Calculated properties

Crystal & Symmetry & Method & Remark & ΔHf [eV/atom] & lab value \\
\hline
CaYPt2Ga & Imm2 & HSE06 hybrid DFT & - & -1.13 & - \\
GaMg & C2/m, no. 12 & TPSS & doubtful: it includes the strain energy of another functional's geometry & -0.14 & GaMg (I41/a): formation enthalpy = -21.07 kJ/mol (derived from measured fusion and liquid mixing enthalpies, fusion and mixing calorimetry) \\
ZnPb3Se2Te2 & R-3m, no. 166 & DFT-LDA & doubtful: it includes the strain energy of another functional's geometry & -0.36 & - \\
FePbTeO6 & P-31m & mBEEF & doubtful: it includes the strain energy of another functional's geometry & -1.23 & - \\
Cu2Y2Cd & P4/mbm, no. 127 & r2SCAN+D3(BJ) & - & -0.31 & - \\
GaAl2Pd3Zr3 & Ama2, no. 40 & SCAN & doubtful: it includes the strain energy of another functional's geometry & -0.93 & - \\
BiTlLiK & R3m, no. 160 & DFT-LDA & - & -0.36 & - \\
Hg3SeTe2 & I-4m2, no. 119 & DFT (PBEsol) & - & -0.15 & - \\
Hf3Ge4 & Cmcm, no. 63 & DFT (PBEsol) & - & -0.58 & - \\
Ni7PtB4 & Cmm2, no. 35 & r2SCAN meta-GGA & - & -0.24 & - \\
MnRbSe2 & I-4m2, no. 119 & PET-OMat-S (machine-learned potential) & - & -0.70 & - \\
ScB4As5 & I-4, no. 82 & HSE06 hybrid DFT & - & -0.03 & - \\
MgSr2BaTe4 & P2/m, no. 10 & optB88-vdW & doubtful: it includes the strain energy of another functional's geometry & -1.54 & - \\
PtSnHfSe6 & R3, no. 146 & r2SCAN+D3(BJ) & - & -0.75 & - \\
EuBa2Sb2 & P-3m1, no. 164 & r2SCAN meta-GGA & - & -1.19 & - \\
SnAl2SrO6 & P4/mmm, no. 123 & DFT (PBEsol) & - & -2.40 & - \\